Calculated properties

Crystal, Symmetry, Functional, Remark, "E − E(C2/m order, 50% unlike pairs) [meV/atom]"
Mg2ZnO3, "C2/m, #12", PW91, doubtful: it includes the strain energy of another functional's geometry, 4.161